r²SCAN+rVV10 run on α-cristobalite SiO2(101) surface with 4.9 single silanol groups per nm², Zr atom (in C6H17N3Zr; bonded to 3 N, and to 2 O of the surface) of the adsorbed product of the step O-Zr(NMe2)3* + H → O-Zr(NMe2)2(NMeCH2)* + H2 (earlier: Zr(NMe2)4 binds at O-H and loses NMe2 as HNMe2), θ = 0.61 nm⁻² (remark: the product may have lower forms) finished: shortest bond length Zr-N = 2.04 Å, longest bond length Zr-N = 2.15 Å, shortest bond length Zr-O (to the surface) = 2.01 Å, longest bond length Zr-O (to the surface) = 2.53 Å, height above the adsorbate-free surface's top heavy atom = 1.3 Å